Computed values

crystal  case  functional  remark  result
gas-phase silylation reaction SiH₂I₂ + Si₂H₆ → SiH₃SiHI₂ + SiH₄  -  transition-state theory with Eckart tunneling on CCSD(T)//ωB97X-D3(BJ)  not checked against measurements; its basis overbinds saddles with such heavy atoms, so the barrier is probably too low  log10 of the rate constant in cm³ molecule⁻¹ s⁻¹ (100 °C, high-pressure limit) -50.2; log10 of the rate constant in cm³ molecule⁻¹ s⁻¹ (200 °C, high-pressure limit) -42.7; log10 of the rate constant in cm³ molecule⁻¹ s⁻¹ (300 °C, high-pressure limit) -37.8; log10 of the rate constant in cm³ molecule⁻¹ s⁻¹ (400 °C, high-pressure limit) -34.4
ligand-exchange pathway from Ga(CH₃)₃ + SiCl₄ to Ga(CH₃)₂Cl + SiCl₃CH₃ in the gas phase  -  transition-state theory with Eckart tunneling on r2SCAN-D4//ωB97X-D3(BJ)  not checked against measurements  log10 of the rate constant in cm³ molecule⁻¹ s⁻¹ (100 °C, high-pressure limit) -29.6; log10 of the rate constant in cm³ molecule⁻¹ s⁻¹ (200 °C, high-pressure limit) -26.5; log10 of the rate constant in cm³ molecule⁻¹ s⁻¹ (300 °C, high-pressure limit) -24.5; log10 of the rate constant in cm³ molecule⁻¹ s⁻¹ (400 °C, high-pressure limit) -23.0
gas-phase oxidative addition Ru(dmbd)(CO)2 + H2 → RuH2(dmbd)(CO)2  dmbd: 2,3-dimethylbutadiene  transition-state theory with Eckart tunneling on r2SCAN-D4//ωB97X-D3(BJ)  the same calculation in ωB97M-V missed its lab check on rates; in ωB97M-V at 300 °C it's limited by collisions, so only an upper bound; a lower saddle may exist; overstated, as the saddle lies below the reactants; may be far slower at low pressure  log10 of the rate constant in cm³ molecule⁻¹ s⁻¹ (100 °C, high-pressure limit) -8.8; log10 of the rate constant in cm³ molecule⁻¹ s⁻¹ (200 °C, high-pressure limit) -8.8; log10 of the rate constant in cm³ molecule⁻¹ s⁻¹ (300 °C, high-pressure limit) -8.9; log10 of the rate constant in cm³ molecule⁻¹ s⁻¹ (400 °C, high-pressure limit) -9.3
the gas-phase oxidative addition Ru(CH2CHCHCH2)(CO)2 + SiH4 → RuH(CH2CHCHCH2)(SiH3)(CO)2  -  transition-state theory with Eckart tunneling on CCSD(T)//ωB97X-D3(BJ)  the same calculation in ωB97M-V missed its lab check on rates; in ωB97M-V at 300 °C it's limited by collisions, so only an upper bound; a far lower saddle may exist; overstated, as the saddle lies below the reactants; may be far slower at low pressure; its basis overbinds saddles with such heavy atoms, so the barrier is probably too low  log10 of the rate constant in cm³ molecule⁻¹ s⁻¹ (100 °C, high-pressure limit) -9.4; log10 of the rate constant in cm³ molecule⁻¹ s⁻¹ (200 °C, high-pressure limit) -9.3; log10 of the rate constant in cm³ molecule⁻¹ s⁻¹ (300 °C, high-pressure limit) -9.3; log10 of the rate constant in cm³ molecule⁻¹ s⁻¹ (400 °C, high-pressure limit) -9.3
the gas-phase ligand exchange Si(CH3)4 + AlCl3 → SiCl(CH3)3 + Al(CH3)Cl2  -  transition-state theory with Eckart tunneling on PBE0-D3(BJ)//ωB97X-D3(BJ)  not checked against measurements  log10 of the rate constant in cm³ molecule⁻¹ s⁻¹ (100 °C, high-pressure limit) -28.3; log10 of the rate constant in cm³ molecule⁻¹ s⁻¹ (200 °C, high-pressure limit) -25.4; log10 of the rate constant in cm³ molecule⁻¹ s⁻¹ (300 °C, high-pressure limit) -23.5; log10 of the rate constant in cm³ molecule⁻¹ s⁻¹ (400 °C, high-pressure limit) -22.1
ligand-exchange pathway from MoOCl₃ + BH₃ to MoH(O)Cl₂ + BH₂Cl in the gas phase  -  transition-state theory with Eckart tunneling on r2SCAN-D4//ωB97X-D3(BJ)  not checked against measurements; in ωB97M-V at 300 °C it's limited by collisions, so only an upper bound; overstated, as the saddle lies below the reactants  log10 of the rate constant in cm³ molecule⁻¹ s⁻¹ (100 °C, high-pressure limit) -9.2; log10 of the rate constant in cm³ molecule⁻¹ s⁻¹ (200 °C, high-pressure limit) -9.2; log10 of the rate constant in cm³ molecule⁻¹ s⁻¹ (300 °C, high-pressure limit) -9.2; log10 of the rate constant in cm³ molecule⁻¹ s⁻¹ (400 °C, high-pressure limit) -9.3
the gas-phase oxidative addition Co(CO)2(NO) + Si2H6 → Co(SiH3)2(CO)2(NO)  -  transition-state theory with Eckart tunneling on PBE0-D3(BJ)//ωB97X-D3(BJ)  the same calculation in ωB97M-V missed its lab check on rates; spin-contaminated; overstated, as the saddle lies below the reactants; may be far slower at low pressure  log10 of the rate constant in cm³ molecule⁻¹ s⁻¹ (100 °C, high-pressure limit) -13.7; log10 of the rate constant in cm³ molecule⁻¹ s⁻¹ (200 °C, high-pressure limit) -14.0; log10 of the rate constant in cm³ molecule⁻¹ s⁻¹ (300 °C, high-pressure limit) -14.3; log10 of the rate constant in cm³ molecule⁻¹ s⁻¹ (400 °C, high-pressure limit) -14.4
ligand-exchange pathway from SiBr₄ + Al(CH₃)₂Cl to SiBr₃Cl + Al(CH₃)₂Br in the gas phase  -  transition-state theory with Eckart tunneling on r2SCAN-D4//ωB97X-D3(BJ)  not checked against measurements  log10 of the rate constant in cm³ molecule⁻¹ s⁻¹ (100 °C, high-pressure limit) -24.1; log10 of the rate constant in cm³ molecule⁻¹ s⁻¹ (200 °C, high-pressure limit) -22.2; log10 of the rate constant in cm³ molecule⁻¹ s⁻¹ (300 °C, high-pressure limit) -20.9; log10 of the rate constant in cm³ molecule⁻¹ s⁻¹ (400 °C, high-pressure limit) -20.0
the gas-phase insertion MoO2Br2 + SiH2 → MoO2(SiH2Br)Br  -  transition-state theory with Eckart tunneling on CCSD(T)//ωB97X-D3(BJ)  the same calculation in ωB97M-V missed its lab check on rates; in ωB97M-V at 300 °C it's limited by collisions, so only an upper bound; overstated, as the saddle lies below the reactants; may be far slower at low pressure; its basis overbinds saddles with such heavy atoms, so the barrier is probably too low  log10 of the rate constant in cm³ molecule⁻¹ s⁻¹ (100 °C, high-pressure limit) -9.4; log10 of the rate constant in cm³ molecule⁻¹ s⁻¹ (200 °C, high-pressure limit) -9.3; log10 of the rate constant in cm³ molecule⁻¹ s⁻¹ (300 °C, high-pressure limit) -9.3; log10 of the rate constant in cm³ molecule⁻¹ s⁻¹ (400 °C, high-pressure limit) -9.2
gas-phase silylation reaction Si(OCH₃)₄ + SiH₄ → CH₃OSi(OCH₃)(SiH₃)OCH₃ + CH₃OH  -  transition-state theory with Eckart tunneling on PW6B95-D3(BJ)//ωB97X-D3(BJ)  not checked against measurements  log10 of the rate constant in cm³ molecule⁻¹ s⁻¹ (100 °C, high-pressure limit) -48.7; log10 of the rate constant in cm³ molecule⁻¹ s⁻¹ (200 °C, high-pressure limit) -41.1; log10 of the rate constant in cm³ molecule⁻¹ s⁻¹ (300 °C, high-pressure limit) -36.1; log10 of the rate constant in cm³ molecule⁻¹ s⁻¹ (400 °C, high-pressure limit) -32.6
the gas-phase ligand exchange ZrCl4 + SiH(CH3)3 → ZrHCl3 + SiCl(CH3)3  -  transition-state theory with Eckart tunneling on PBE0-D3(BJ)//ωB97X-D3(BJ)  not checked against measurements  log10 of the rate constant in cm³ molecule⁻¹ s⁻¹ (100 °C, high-pressure limit) -26.4; log10 of the rate constant in cm³ molecule⁻¹ s⁻¹ (200 °C, high-pressure limit) -23.9; log10 of the rate constant in cm³ molecule⁻¹ s⁻¹ (300 °C, high-pressure limit) -22.2; log10 of the rate constant in cm³ molecule⁻¹ s⁻¹ (400 °C, high-pressure limit) -21.1
the gas-phase reaction MoOCl4 + Si(OH)(OSiH3)3 → Mo(OSi(OSiH3)3)(OH)Cl4  second reactant: a molecular model of a lone silanol; surface modeled: silica  transition-state theory with Eckart tunneling on ωB97M-V//ωB97X-D3(BJ) (ωB97X-V for some structures)  not checked against measurements  log10 of the rate constant in cm³ molecule⁻¹ s⁻¹ (100 °C, high-pressure limit) -30.1; log10 of the rate constant in cm³ molecule⁻¹ s⁻¹ (200 °C, high-pressure limit) -27.4; log10 of the rate constant in cm³ molecule⁻¹ s⁻¹ (300 °C, high-pressure limit) -25.5; log10 of the rate constant in cm³ molecule⁻¹ s⁻¹ (400 °C, high-pressure limit) -24.2
gas-phase reaction SiHCl₃ + (CH₃)₂NNH₂ → SiCl₃NHN(CH₃)₂ + H₂  -  transition-state theory with Eckart tunneling on PW6B95-D3(BJ)//ωB97X-D3(BJ)  the same calculation in ωB97M-V missed its lab check on rates  log10 of the rate constant in cm³ molecule⁻¹ s⁻¹ (100 °C, high-pressure limit) -35.3; log10 of the rate constant in cm³ molecule⁻¹ s⁻¹ (200 °C, high-pressure limit) -31.3; log10 of the rate constant in cm³ molecule⁻¹ s⁻¹ (300 °C, high-pressure limit) -28.6; log10 of the rate constant in cm³ molecule⁻¹ s⁻¹ (400 °C, high-pressure limit) -26.6
gas-phase silylation reaction Zn(C₂H₅)₂ + SiH₂Cl₂ → Zn(SiHCl₂)(C₂H₅) + C₂H₆  -  transition-state theory with Eckart tunneling on PW6B95-D3(BJ)//ωB97X-D3(BJ)  not checked against measurements  log10 of the rate constant in cm³ molecule⁻¹ s⁻¹ (100 °C, high-pressure limit) -34.0; log10 of the rate constant in cm³ molecule⁻¹ s⁻¹ (200 °C, high-pressure limit) -30.1; log10 of the rate constant in cm³ molecule⁻¹ s⁻¹ (300 °C, high-pressure limit) -27.5; log10 of the rate constant in cm³ molecule⁻¹ s⁻¹ (400 °C, high-pressure limit) -25.6
gas-phase silylation reaction TaF₅ + Si₂H₆ → Ta(SiH₃)F₄ + SiH₃F  -  transition-state theory with Eckart tunneling on PBE0-D3(BJ)//ωB97X-D3(BJ)  not checked against measurements  log10 of the rate constant in cm³ molecule⁻¹ s⁻¹ (100 °C, high-pressure limit) -29.1; log10 of the rate constant in cm³ molecule⁻¹ s⁻¹ (200 °C, high-pressure limit) -26.0; log10 of the rate constant in cm³ molecule⁻¹ s⁻¹ (300 °C, high-pressure limit) -24.0; log10 of the rate constant in cm³ molecule⁻¹ s⁻¹ (400 °C, high-pressure limit) -22.5
the gas-phase protolysis ScCl3 + HCOOH → Sc(HCOO)Cl2 + HCl  -  transition-state theory with Eckart tunneling on PBE0-D3(BJ)//ωB97X-D3(BJ)  the same calculation in ωB97M-V missed its lab check on rates; in ωB97M-V at 300 °C it's limited by collisions, so only an upper bound; overstated, as the saddle lies below the reactants  log10 of the rate constant in cm³ molecule⁻¹ s⁻¹ (100 °C, high-pressure limit) -9.4; log10 of the rate constant in cm³ molecule⁻¹ s⁻¹ (200 °C, high-pressure limit) -9.4; log10 of the rate constant in cm³ molecule⁻¹ s⁻¹ (300 °C, high-pressure limit) -9.4; log10 of the rate constant in cm³ molecule⁻¹ s⁻¹ (400 °C, high-pressure limit) -9.5
gas-phase oxidative addition CoCp(CO) + CH3OH → CoH(CH3O)Cp(CO)  -  transition-state theory with Eckart tunneling on PBE0-D3(BJ)//ωB97X-D3(BJ)  the same calculation in ωB97M-V missed its lab check on rates; needs a change of spin, so may be far slower; may be far slower at low pressure  log10 of the rate constant in cm³ molecule⁻¹ s⁻¹ (100 °C, singlet path, high-pressure limit) -30.1; log10 of the rate constant in cm³ molecule⁻¹ s⁻¹ (200 °C, singlet path, high-pressure limit) -27.0; log10 of the rate constant in cm³ molecule⁻¹ s⁻¹ (300 °C, singlet path, high-pressure limit) -25.0; log10 of the rate constant in cm³ molecule⁻¹ s⁻¹ (400 °C, singlet path, high-pressure limit) -23.5
gas-phase reaction MoCl5 + cyclo[OSiH2OSiH2OSiH2] → Mo(OSiH2OSiH2OSiH2Cl)Cl4  second reactant: a molecular model of a siloxane ring of three Si; surface modeled: silica  transition-state theory with Eckart tunneling on ωB97M-V//ωB97X-D3(BJ)  not checked against measurements  log10 of the rate constant in cm³ molecule⁻¹ s⁻¹ (100 °C, high-pressure limit) -22.7; log10 of the rate constant in cm³ molecule⁻¹ s⁻¹ (200 °C, high-pressure limit) -21.2; log10 of the rate constant in cm³ molecule⁻¹ s⁻¹ (300 °C, high-pressure limit) -20.1; log10 of the rate constant in cm³ molecule⁻¹ s⁻¹ (400 °C, high-pressure limit) -19.4
the gas-phase protolysis Mo(CH2CHCH2)Cp(CO)2 + CH3OH → Mo(CH3O)Cp(CO)2 + CH3CHCH2  -  transition-state theory with Eckart tunneling on ωB97M-V//ωB97X-D3(BJ)  this method missed its lab check on rates; part of the path wasn't followed, so the barrier may be higher  log10 of the rate constant in cm³ molecule⁻¹ s⁻¹ (100 °C, high-pressure limit) -27.5; log10 of the rate constant in cm³ molecule⁻¹ s⁻¹ (200 °C, high-pressure limit) -24.8; log10 of the rate constant in cm³ molecule⁻¹ s⁻¹ (300 °C, high-pressure limit) -23.0; log10 of the rate constant in cm³ molecule⁻¹ s⁻¹ (400 °C, high-pressure limit) -21.7
gas-phase reaction Al(CH₃)₃ + N₂H₄ → Al(NH₂NH)(CH₃)₂ + CH₄  -  transition-state theory with Eckart tunneling on ωB97M-V//ωB97X-D3(BJ)  this method missed its lab check on rates  log10 of the rate constant in cm³ molecule⁻¹ s⁻¹ (100 °C, high-pressure limit) -16.6; log10 of the rate constant in cm³ molecule⁻¹ s⁻¹ (200 °C, high-pressure limit) -16.0; log10 of the rate constant in cm³ molecule⁻¹ s⁻¹ (300 °C, high-pressure limit) -15.6; log10 of the rate constant in cm³ molecule⁻¹ s⁻¹ (400 °C, high-pressure limit) -15.3
gas-phase oxidative addition NbCp(CO)3 + NH3 → NbH(NH2)Cp(CO)3  -  transition-state theory with Eckart tunneling on PW6B95-D3(BJ)//ωB97X-D3(BJ)  the same calculation in ωB97M-V missed its lab check on rates; may be far slower at low pressure  log10 of the rate constant in cm³ molecule⁻¹ s⁻¹ (100 °C, high-pressure limit) -18.4; log10 of the rate constant in cm³ molecule⁻¹ s⁻¹ (200 °C, high-pressure limit) -17.4; log10 of the rate constant in cm³ molecule⁻¹ s⁻¹ (300 °C, high-pressure limit) -16.8; log10 of the rate constant in cm³ molecule⁻¹ s⁻¹ (400 °C, high-pressure limit) -16.2
the gas-phase silylation Ru(C2H5)Cp(CO)2 + Si2H6 → Ru(SiH3)Cp(CO)2 + SiH3CH2CH3  -  transition-state theory with Eckart tunneling on r2SCAN-D4//ωB97X-D3(BJ)  not checked against measurements; part of the path wasn't followed, so the barrier may be higher  log10 of the rate constant in cm³ molecule⁻¹ s⁻¹ (100 °C, high-pressure limit) -40.3; log10 of the rate constant in cm³ molecule⁻¹ s⁻¹ (200 °C, high-pressure limit) -35.1; log10 of the rate constant in cm³ molecule⁻¹ s⁻¹ (300 °C, high-pressure limit) -31.6; log10 of the rate constant in cm³ molecule⁻¹ s⁻¹ (400 °C, high-pressure limit) -29.2
gas-phase silylation reaction Si(CH₃)₄ + Si₂H₆ → CH₃Si(CH₃)₂SiH₃ + SiH₃CH₃  -  transition-state theory with Eckart tunneling on ωB97M-V//ωB97X-D3(BJ)  not checked against measurements  log10 of the rate constant in cm³ molecule⁻¹ s⁻¹ (100 °C, high-pressure limit) -63.5; log10 of the rate constant in cm³ molecule⁻¹ s⁻¹ (200 °C, high-pressure limit) -53.2; log10 of the rate constant in cm³ molecule⁻¹ s⁻¹ (300 °C, high-pressure limit) -46.4; log10 of the rate constant in cm³ molecule⁻¹ s⁻¹ (400 °C, high-pressure limit) -41.6
ligand-exchange pathway from BCl₃ + SiH₂Cl₂ to BHCl₂ + SiHCl₃ in the gas phase  -  transition-state theory with Eckart tunneling on ωB97M-V//ωB97X-D3(BJ)  not checked against measurements  log10 of the rate constant in cm³ molecule⁻¹ s⁻¹ (100 °C, high-pressure limit) -28.1; log10 of the rate constant in cm³ molecule⁻¹ s⁻¹ (200 °C, high-pressure limit) -25.3; log10 of the rate constant in cm³ molecule⁻¹ s⁻¹ (300 °C, high-pressure limit) -23.4; log10 of the rate constant in cm³ molecule⁻¹ s⁻¹ (400 °C, high-pressure limit) -22.0
ligand-exchange pathway from SiBr₄ + AlH(CH₃)₂ to SiHBr₃ + Al(CH₃)₂Br in the gas phase  -  transition-state theory with Eckart tunneling on PW6B95-D3(BJ)//ωB97X-D3(BJ)  not checked against measurements; overstated, as the saddle lies below the reactants  log10 of the rate constant in cm³ molecule⁻¹ s⁻¹ (100 °C, high-pressure limit) -13.8; log10 of the rate constant in cm³ molecule⁻¹ s⁻¹ (200 °C, high-pressure limit) -14.0; log10 of the rate constant in cm³ molecule⁻¹ s⁻¹ (300 °C, high-pressure limit) -14.2; log10 of the rate constant in cm³ molecule⁻¹ s⁻¹ (400 °C, high-pressure limit) -14.2
gas-phase reaction WF6 + Si(NH2)4 → W(NHSi(NH2)3)F5 + HF  second reactant: a molecular model of an amino group; surface modeled: silicon nitride  transition-state theory with Eckart tunneling on PBE0-D3(BJ)//ωB97X-D3(BJ)  not checked against measurements; another of the model's groups binds in the highest saddle, which may lie too low  log10 of the rate constant in cm³ molecule⁻¹ s⁻¹ (100 °C, high-pressure limit) -23.8; log10 of the rate constant in cm³ molecule⁻¹ s⁻¹ (200 °C, high-pressure limit) -22.1; log10 of the rate constant in cm³ molecule⁻¹ s⁻¹ (300 °C, high-pressure limit) -20.9; log10 of the rate constant in cm³ molecule⁻¹ s⁻¹ (400 °C, high-pressure limit) -20.1
the gas-phase ligand exchange CuCl + SiH(CH3)3 → CuH + SiCl(CH3)3  -  transition-state theory with Eckart tunneling on PBE0-D3(BJ)//ωB97X-D3(BJ)  not checked against measurements; overstated, as the saddle lies below the reactants; the pair may be trapped as a complex  log10 of the rate constant in cm³ molecule⁻¹ s⁻¹ (100 °C, high-pressure limit) -12.0; log10 of the rate constant in cm³ molecule⁻¹ s⁻¹ (200 °C, high-pressure limit) -12.3; log10 of the rate constant in cm³ molecule⁻¹ s⁻¹ (300 °C, high-pressure limit) -12.5; log10 of the rate constant in cm³ molecule⁻¹ s⁻¹ (400 °C, high-pressure limit) -12.6
gas-phase reaction Mo(cyclo[CH2CHCHCHCHCHCH])(CO)2 + HOSiH2OSiH2OH → MoH(cyclo[CH2CHCHCHCHCHCH])(OSiH2OSiH2OH)(CO)2  second reactant: a molecular model of a pair of neighbouring silanols; surface modeled: silica  transition-state theory with Eckart tunneling on PW6B95-D3(BJ)//ωB97X-D3(BJ)  not checked against measurements; a proton relay through the neighboring OH wasn't searched, and can be far lower; overstated, as the saddle lies below the reactants  log10 of the rate constant in cm³ molecule⁻¹ s⁻¹ (100 °C, high-pressure limit) -16.0; log10 of the rate constant in cm³ molecule⁻¹ s⁻¹ (200 °C, high-pressure limit) -16.2; log10 of the rate constant in cm³ molecule⁻¹ s⁻¹ (300 °C, high-pressure limit) -16.3; log10 of the rate constant in cm³ molecule⁻¹ s⁻¹ (400 °C, high-pressure limit) -16.3
gas-phase abstraction from AlH(CH₃)₂ by NH₂ to form AlH(CH₂)(CH₃) and NH₃  -  transition-state theory with Eckart tunneling on r2SCAN-D4//ωB97X-D3(BJ)  overstated, as the saddle lies below the reactants  log10 of the rate constant in cm³ molecule⁻¹ s⁻¹ (100 °C, high-pressure limit) -9.2; log10 of the rate constant in cm³ molecule⁻¹ s⁻¹ (200 °C, high-pressure limit) -9.2; log10 of the rate constant in cm³ molecule⁻¹ s⁻¹ (300 °C, high-pressure limit) -9.3; log10 of the rate constant in cm³ molecule⁻¹ s⁻¹ (400 °C, high-pressure limit) -9.6
ligand-exchange pathway from CrO₂Cl₂ + Al(CH₃)₃ to CrO₂(CH₃)Cl + Al(CH₃)₂Cl in the gas phase  -  transition-state theory with Eckart tunneling on CCSD(T)//ωB97X-D3(BJ)  not checked against measurements; its basis overbinds saddles with such heavy atoms, so the barrier is probably too low  log10 of the rate constant in cm³ molecule⁻¹ s⁻¹ (100 °C, high-pressure limit) -16.4; log10 of the rate constant in cm³ molecule⁻¹ s⁻¹ (200 °C, high-pressure limit) -16.2; log10 of the rate constant in cm³ molecule⁻¹ s⁻¹ (300 °C, high-pressure limit) -16.0; log10 of the rate constant in cm³ molecule⁻¹ s⁻¹ (400 °C, high-pressure limit) -15.9
gas-phase ligand exchange MoO2(acac)2 + AlH3 → MoH(O)2(acac) + AlH2(acac)  acac: acetylacetonate  transition-state theory with Eckart tunneling on ωB97M-V//ωB97X-D3(BJ)  not checked against measurements; in ωB97M-V at 300 °C it's limited by collisions, so only an upper bound; overstated, as the saddle lies below the reactants; a second search found a slower path, over a saddle  log10 of the rate constant in cm³ molecule⁻¹ s⁻¹ (100 °C, high-pressure limit) -9.4; log10 of the rate constant in cm³ molecule⁻¹ s⁻¹ (200 °C, high-pressure limit) -9.3; log10 of the rate constant in cm³ molecule⁻¹ s⁻¹ (300 °C, high-pressure limit) -9.4; log10 of the rate constant in cm³ molecule⁻¹ s⁻¹ (400 °C, high-pressure limit) -9.8
gas-phase protolysis Cu(acac)2 + HI → Cu(acac)I + Hacac  Hacac: acetylacetone (enol), acac: acetylacetonate  transition-state theory with Eckart tunneling on ωB97M-V//ωB97X-D3(BJ)  this method missed its lab check on rates; overstated, as the saddle lies below the reactants  log10 of the rate constant in cm³ molecule⁻¹ s⁻¹ (100 °C, high-pressure limit) -13.9; log10 of the rate constant in cm³ molecule⁻¹ s⁻¹ (200 °C, high-pressure limit) -13.9; log10 of the rate constant in cm³ molecule⁻¹ s⁻¹ (300 °C, high-pressure limit) -13.9; log10 of the rate constant in cm³ molecule⁻¹ s⁻¹ (400 °C, high-pressure limit) -13.9